BaLaAgS3 in C2/m by r²SCAN+rVV10 shifted to the HSE06 gap → long-wavelength refractive index 2.41, electronic dielectric constant 5.82, refractive index n (λ = 589 nm) 2.60, Δn(λ → ∞) 0.027, birefringence at 589 nm 0.092, direct absorption onset at α = 1 μm⁻¹ 2.50 eV
Ca3Au9Zn2 in Immm by r²SCAN → zz component of the Zn electric-field-gradient tensor in its principal axis system 4.71 ×10²¹ V/m², asymmetry parameter η of the Zn EFG tensor 0.57, Zn quadrupolar coupling constant CQ (absolute value) 13.9 MHz, maximum zinc nuclear quadrupole resonance (NQR) frequency 3.95 MHz
rhombohedral CaLaAsS in R3m by r²SCAN+rVV10 → Pugh ratio (K/G) 1.57, compressional wave velocity 5.06 km s⁻¹, transverse wave speed cT 2.97 km s⁻¹, Debye sound velocity vD 3.29 km s⁻¹, θD 328 K, amorphous limit of the lattice thermal conductivity 0.69 W/mK
orthorhombic GdYS3 (gadolinium yttrium sulfide) in Pnma by r²SCAN → electron density-of-states effective mass 0.43 mₑ, conduction band effective density of states Nc at 300 K 7.1e+18 cm⁻³, energy distance to the next-lowest conduction band with the same spin orientation 0.48 eV, valence-band hole effective mass 0.96 mₑ, hole DOS effective mass 2.0 mₑ, valence band effective density of states Nv at 300 K 6.9e+19 cm⁻³
monoclinic KTaOI4 in C2 by HSE06 → calculated bandgap 1.68 eV
orthorhombic Ag-Au-Ga compound Ag6Au5Ga in Immm by r²SCAN → density of electronic states at εF 0.27 per eV per atom
tetragonal CuMg30VO32 (copper magnesium vanadium oxide) in P4/mmm by r²SCAN+U → enthalpy of formation -2.94 eV atom⁻¹
orthorhombic Cs4Ru2OCl10 in Pbca by r²SCAN+rVV10 → average atomic basin volume of cesium from Bader analysis 35.9 Å3, average atomic basin volume of ruthenium from Bader analysis 12.3 Å3, average atomic basin volume of oxygen from Bader analysis 12.1 Å3, average atomic basin volume of chlorine from Bader analysis 29.5 Å3